## γ-MoC in P-6m2, neutral N interstitial, 36-atom cell
r2SCAN+rVV10+SOC results
average DOS within approximately ±0.4 eV of the Fermi level: 0.207 states/eV per atom